Simulation summary

r²SCAN+rVV10 predicts that BaNbS4 in No. 15 (remark: has imaginary modes; may be too low, without LO-TO splitting) has a highest phonon frequency ω_max of 515 1/cm.

r²SCAN+rVV10 predicts that CeK2Se4Sr in No. 10 has a highest phonon frequency ω_max of 214 1/cm, a highest LO phonon frequency at Γ of 214 1/cm, a phonon band center of 120 1/cm, a TD derived from the average phonon frequency of 230 K, a largest phonon DOS gap of 0 1/cm and a phonon zero-point energy EZP of 22.3 meV/atom.

r²SCAN+U gives CoO4S in No. 63 a highest phonon frequency ω_max of 1244 1/cm, a highest LO phonon frequency at Γ of 1243 1/cm, a phonon band center of 497 1/cm, a TD derived from the average phonon frequency of 954 K, a largest phonon DOS gap of 253 1/cm and a phonon zero-point energy EZP of 92.5 meV/atom.

r²SCAN+rVV10 gives CsMnP in P4/nmm a highest phonon frequency ω_max of 319 1/cm, a phonon band center of 159 1/cm, a TD derived from the average phonon frequency of 305 K, a largest phonon DOS gap of 65 1/cm, a phonon zero-point energy EZP of 29.6 meV/atom and a cv at 298 K of 0.322 J g⁻¹ K⁻¹.

r²SCAN+U gives Ag2FeAlO4 in P-3m1 a highest phonon frequency ω_max of 782 1/cm, a phonon band center of 345 1/cm, a TD derived from the average phonon frequency of 661 K, a largest phonon DOS gap of 0 1/cm, a phonon zero-point energy EZP of 64.1 meV/atom and a cv at 298 K of 0.426 J g⁻¹ K⁻¹.

r²SCAN+rVV10 predicts that Br5Rb3Zn in No. 62 has a highest phonon frequency ω_max of 245 1/cm, a highest LO phonon frequency at Γ of 245 1/cm, a phonon band center of 88 1/cm, a TD derived from the average phonon frequency of 169 K, a largest phonon DOS gap of 69 1/cm and a phonon zero-point energy EZP of 16.4 meV/atom.

r2SCAN predicts that Dy2EuS4 in No. 62 (remark: may be too low, without LO-TO splitting) has a highest phonon frequency ω_max of 342 1/cm.

r2SCAN gives BKN2Na2 in No. 139 a highest phonon frequency ω_max of 1767 1/cm, a highest LO phonon frequency at Γ of 1766 1/cm, a phonon band center of 371 1/cm, a TD derived from the average phonon frequency of 711 K, a largest phonon DOS gap of 630 1/cm and a phonon zero-point energy EZP of 68.9 meV/atom.

r2SCAN gives CuKS4Y2 in No. 63 a highest phonon frequency ω_max of 341 1/cm, a highest LO phonon frequency at Γ of 341 1/cm, a phonon band center of 183 1/cm, a TD derived from the average phonon frequency of 351 K, a largest phonon DOS gap of 12 1/cm and a phonon zero-point energy EZP of 34.1 meV/atom.

r²SCAN+rVV10 predicts that ordered Hg0.5Zn0.5Se in No. 115 has a highest phonon frequency ω_max of 223 1/cm, a highest LO phonon frequency at Γ of 223 1/cm, a phonon band center of 128 1/cm, a TD derived from the average phonon frequency of 245 K, a largest phonon DOS gap of 0 1/cm and a phonon zero-point energy EZP of 23.7 meV/atom.

r2SCAN gives B6Ba2CaO12 in No. 167 a highest phonon frequency ω_max of 1541 1/cm, a phonon band center of 573 1/cm, a TD derived from the average phonon frequency of 1100 K, a largest phonon DOS gap of 184 1/cm, a phonon zero-point energy EZP of 106.6 meV/atom and a cv at 298 K of 0.550 J g⁻¹ K⁻¹.

r²SCAN+rVV10 predicts that MgCd4S5 in I-4 has a highest phonon frequency ω_max of 369 1/cm, a highest LO phonon frequency at Γ of 369 1/cm, a phonon band center of 191 1/cm, a TD derived from the average phonon frequency of 366 K, a largest phonon DOS gap of 52 1/cm and a phonon zero-point energy EZP of 35.5 meV/atom.

r²SCAN+U gives GeO4V in No. 82 a highest phonon frequency ω_max of 954 1/cm, a highest LO phonon frequency at Γ of 941 1/cm, a phonon band center of 408 1/cm, a TD derived from the average phonon frequency of 782 K, a largest phonon DOS gap of 170 1/cm and a phonon zero-point energy EZP of 75.8 meV/atom.

r²SCAN+rVV10 gives BaMg5Sb4 in P-3m1 a highest phonon frequency ω_max of 289 1/cm, a highest LO phonon frequency at Γ of 258 1/cm, a phonon band center of 147 1/cm, a TD derived from the average phonon frequency of 283 K, a largest phonon DOS gap of 0 1/cm and a phonon zero-point energy EZP of 27.4 meV/atom.

r2SCAN gives K2MgO7V2 in No. 136 a highest phonon frequency ω_max of 1002 1/cm, a phonon band center of 366 1/cm, a TD derived from the average phonon frequency of 702 K, a largest phonon DOS gap of 212 1/cm, a phonon zero-point energy EZP of 68.1 meV/atom and a cv at 298 K of 0.712 J g⁻¹ K⁻¹.

r²SCAN+rVV10 predicts that zinc-blende PoZn (remark: may be too low, without LO-TO splitting) has a highest phonon frequency ω_max of 180 1/cm.

r²SCAN+rVV10 predicts that Cs4Ga2Se5 in P-1 has a highest phonon frequency ω_max of 284 1/cm, a highest LO phonon frequency at Γ of 284 1/cm, a phonon band center of 107 1/cm, a TD derived from the average phonon frequency of 206 K, a largest phonon DOS gap of 26 1/cm and a phonon zero-point energy EZP of 20.0 meV/atom.

r2SCAN gives La8O8SeTe3 in No. 123 a highest phonon frequency ω_max of 529 1/cm, a phonon band center of 217 1/cm, a TD derived from the average phonon frequency of 417 K, a largest phonon DOS gap of 47 1/cm, a phonon zero-point energy EZP of 40.4 meV/atom and a cv at 298 K of 0.261 J g⁻¹ K⁻¹.

r²SCAN+rVV10 gives GaS in R3m a highest phonon frequency ω_max of 377 1/cm, a phonon band center of 223 1/cm, a TD derived from the average phonon frequency of 428 K, a largest phonon DOS gap of 57 1/cm, a phonon zero-point energy EZP of 41.5 meV/atom and a cv at 298 K of 0.438 J g⁻¹ K⁻¹. As measured, GaS (hexagonal, P63/mmc) has a Debye temperature of 215 K.

r2SCAN predicts that ThCr2Si2-type BaRh2As2 in I4/mmm has a highest phonon frequency ω_max of 258 1/cm, a phonon band center of 147 1/cm, a TD derived from the average phonon frequency of 283 K, a largest phonon DOS gap of 48 1/cm, a phonon zero-point energy EZP of 27.4 meV/atom and a cv at 298 K of 0.241 J g⁻¹ K⁻¹.

r²SCAN+rVV10 predicts that BaP2SrZn in No. 36 has a highest phonon frequency ω_max of 298 1/cm, a highest LO phonon frequency at Γ of 298 1/cm, a phonon band center of 158 1/cm, a TD derived from the average phonon frequency of 303 K, a largest phonon DOS gap of 11 1/cm and a phonon zero-point energy EZP of 29.4 meV/atom.

r2SCAN gives RbCON4H in No. 2 a highest phonon frequency ω_max of 2965 1/cm, a highest LO phonon frequency at Γ of 2960 1/cm, a phonon band center of 750 1/cm, a TD derived from the average phonon frequency of 1439 K, a largest phonon DOS gap of 1115 1/cm and a phonon zero-point energy EZP of 139.5 meV/atom.

r2SCAN gives Ca5Ge3H in I4/mcm a highest phonon frequency ω_max of 894 1/cm, a phonon band center of 222 1/cm, a TD derived from the average phonon frequency of 426 K, a largest phonon DOS gap of 578 1/cm, a phonon zero-point energy EZP of 41.3 meV/atom and a cv at 298 K of 0.473 J g⁻¹ K⁻¹.

r2SCAN gives Ca5MnP4 in Cm a highest phonon frequency ω_max of 374 1/cm, a highest LO phonon frequency at Γ of 374 1/cm, a phonon band center of 190 1/cm, a TD derived from the average phonon frequency of 365 K, a largest phonon DOS gap of 8 1/cm and a phonon zero-point energy EZP of 35.4 meV/atom.

r2SCAN predicts that ordered Ba0.5Sr0.5MgSi in No. 99 (remark: may be too low, without LO-TO splitting) has a highest phonon frequency ω_max of 310 1/cm.

r2SCAN predicts that Gd4O9Sr3 in No. 146 has a highest phonon frequency ω_max of 640 1/cm, a phonon band center of 253 1/cm, a TD derived from the average phonon frequency of 485 K, a largest phonon DOS gap of 19 1/cm, a phonon zero-point energy EZP of 47.0 meV/atom and a cv at 298 K of 0.332 J g⁻¹ K⁻¹.

r2SCAN predicts that Ag2GaBO4 in I-4 has a highest phonon frequency ω_max of 954 1/cm, a highest LO phonon frequency at Γ of 954 1/cm, a phonon band center of 389 1/cm, a TD derived from the average phonon frequency of 746 K, a largest phonon DOS gap of 128 1/cm and a phonon zero-point energy EZP of 72.3 meV/atom.

r2SCAN predicts that BaTiTeO6 in P312 has a highest phonon frequency ω_max of 724 1/cm, a highest LO phonon frequency at Γ of 724 1/cm, a phonon band center of 371 1/cm, a TD derived from the average phonon frequency of 711 K, a largest phonon DOS gap of 40 1/cm and a phonon zero-point energy EZP of 69.0 meV/atom.

r²SCAN+rVV10 gives Ca3GeSe4 in No. 25 a highest phonon frequency ω_max of 257 1/cm, a highest LO phonon frequency at Γ of 256 1/cm, a phonon band center of 143 1/cm, a TD derived from the average phonon frequency of 275 K, a largest phonon DOS gap of 0 1/cm and a phonon zero-point energy EZP of 26.6 meV/atom.

r²SCAN+rVV10 gives CdInPS in No. 160 a highest phonon frequency ω_max of 359 1/cm, a highest LO phonon frequency at Γ of 348 1/cm, a phonon band center of 191 1/cm, a TD derived from the average phonon frequency of 366 K, a largest phonon DOS gap of 51 1/cm and a phonon zero-point energy EZP of 35.4 meV/atom.

r²SCAN+rVV10 gives CdGaSbSe in R3m a highest phonon frequency ω_max of 247 1/cm, a highest LO phonon frequency at Γ of 247 1/cm, a phonon band center of 136 1/cm, a TD derived from the average phonon frequency of 260 K, a largest phonon DOS gap of 10 1/cm and a phonon zero-point energy EZP of 25.2 meV/atom.

r2SCAN gives SrAg2MgF6 in P21/c a highest phonon frequency ω_max of 511 1/cm and a highest LO phonon frequency at Γ of 511 1/cm.